First-principles data

| Formula | Case | Functional | Remark | Result |
|---|---|---|---|---|
| wurtzite-structure Al0.75Sc0.25N with 8.33% of its cation sites occupied by In | stress-free, one Al32Sc12In4N48 SQS, homogeneous ferroelectric reversal along the path through the layered-hexagonal nonpolar reference | HSE06 on r2SCAN+rVV10 geometries | - | computed band gap (at the transition state) 3.2 eV |
| rutile cell of 8 TiO2 formula units with 2 Ti replaced with Sc and 1 O atom removed | epitaxial (001) film at +2% biaxial strain, lowest in energy of the configurations tested, Imm2 | HSE06 on r2SCAN+rVV10 geometries | not checked against measurements | computed band gap 3.9 eV |
| Sr-doped m-ZrO2 (P21/c, 6.25% cation substitution, 3.12% of O sites vacant for charge compensation, dopants filling successive cation planes normal to the polar-phase c axis) | unstrained Zr30Sr2O62 supercell | r2SCAN+rVV10 | not checked against measurements | computed band gap (counting any defect levels) 4.2 eV |
| two-layer heterostack of H-MoSTe atop MoSe2 with an AbA CbC stacking sequence and Te below and S above the upper layer's Mo plane | atomic planes listed from the bottom, A/B/C for anions, layers strained to share one in-plane unit cell | LDA | not checked against measurements | computed band gap 0.9 eV |
| calcium- and tantalum-doped TiO2 anatase (1 Ca and 2 Ta in place of titanium in 16 formula units) | lowest in energy of the arrangements tried, cell shape and volume relaxed, space group P1 | HSE06 on r2SCAN+rVV10 geometries | not checked against measurements | computed band gap 3.6 eV |
| P42/nmc-phase ZrO2 whose cation sites are 6.25% Mg and whose O sites are 3.12% vacant, the vacancies compensating the dopant | epitaxial constraint: polar phase (111), biaxial strain -2%, orientation of lowest energy for this phase, 1 SQS, Zr30Mg2O62 | HSE06 on r2SCAN+rVV10 geometries | not checked against measurements | computed band gap (counting any defect levels) 5.7 eV |
| antipolar orthorhombic Hf0.5Zr0.5O2 (space group Pbca) in which aluminum and cerium substitute for 12.5% and 6.25% of the cations, respectively, and 3.12% of the oxygen sites are left empty to compensate | zero stress, one Hf13Zr13Al4Ce2O62 special quasirandom structure (SQS) | HSE06 on r2SCAN+rVV10 geometries | not checked against measurements | computed band gap (counting any defect levels) 3.4 eV |
| polar orthorhombic (Pca21) HfO2 with La on 12.5% of the cation sites and W on 6.25% of the cation sites | stress-free, one quasi-random Hf26La4W2O64 cell, uniform polarization reversal with the polar and spacer layers swapping roles | HSE06 on r2SCAN+rVV10 geometries | another path to the same state is lower | computed band gap (at the transition state) 4.0 eV |
| a parallel bilayer of WS2 in AbA BcB stacking | under a vertical pressure of 8 GPa, sites lettered from the bottom, anions in capitals | r2SCAN+rVV10 | not checked against measurements | computed band gap 1.0 eV |
| HfO2 (polar orthorhombic, Pca2_1) co-doped with Y on 6.25% and Si on 3.12% of cation sites, with charge-compensating vacancies on 1.56% of the O sublattice | zero stress, one Hf29Y2SiO63 special quasirandom structure (SQS) | HSE06 on r2SCAN+rVV10 geometries | not checked against measurements | computed band gap (counting any defect levels) 5.6 eV |
| wurtzite AlN co-doped with Li (16.7% of cation sites) and V (16.7% of cation sites) | zero stress, one Al32Li8V8N48 special quasirandom structure (SQS) | r2SCAN | the same calculation in HSE06 missed its lab check; only r2SCAN+rVV10 found the lowest electronic state | computed band gap (counting any defect levels) 0.1 eV |
| P42/nmc-phase HfO2 whose cation sites are 9.38% Be and whose O sites are 4.69% vacant, the vacancies compensating the dopant | zero stress, one Hf29Be3O61 special quasirandom structure (SQS) | HSE06 on r2SCAN+rVV10 geometries | not checked against measurements; the tetragonal cell is distorted, and is tetragonal only on average | computed band gap (counting any defect levels) 5.9 eV |
| 180° domain wall on (100) in polar orthorhombic (Pca21) HfO2 | tetragonal pattern, in-register polar layers, -2% biaxial strain perpendicular to the polar axis | HSE06 on r2SCAN+rVV10 geometries | not checked against measurements | computed band gap (of a single domain, on the supercell's k-mesh) 6.1 eV; computed band gap (with the walls, on the supercell's k-mesh) 5.9 eV; valence band edge relative to a single domain's 0.06 eV; conduction band edge relative to a single domain's -0.10 eV |
| wurtzite-structure AlN with 4.17% of its cation sites occupied by Yb | zero stress, one Al46Yb2N48 special quasirandom structure (SQS) | HSE06 on r2SCAN+rVV10 geometries | this method missed its lab check; 4f levels left out | computed band gap (counting any defect levels) 5.5 eV |
| rock salt Al0.83Sc0.17N with Lu on 8.33% of the cation sites | stress-free, one quasi-random Al36Sc8Lu4N48 cell | HSE06 on r2SCAN+rVV10 geometries | this method missed its lab check | computed band gap (counting any defect levels) 2.7 eV |
| polar orthorhombic (Pca21) Hf0.25Zr0.75O2 with Ce on 6.25% of the cation sites | zero stress, single Zr23Hf7Ce2O64 SQS cell, homogeneous polarization switching with polar and spacer layers interchanged | HSE06 on r2SCAN+rVV10 geometries | the band's highest image may be no saddle; another path to the same state is lower | computed band gap (at the transition state) 4.2 eV |